| Formula | Case | Theory | Remark | Distance from the attacked W to the leaving O [Å] | Distance from the attacked W to the molecule's attacking H [Å] | Distance from the molecule's attacking H to the transferred H [Å] | Distance from the leaving O to the transferred H [Å] |
|---|---|---|---|---|---|---|---|
| WO₃ in non-crystalline form | reaction W-O + H2 → W-H + H-O of one molecule with one W-O bond, at one 1.69 Å bond picked as typical, with the attacked W bonded to 5 O, and the leaving O to 1 W, in the product | r2SCAN+rVV10 | a learned potential made the glass; its cells are open ones, with large voids; reducing the cations instead may be far more favourable; the attacked bond doesn't fully break | 1.86 | 1.73 | 2.33 | 0.97 |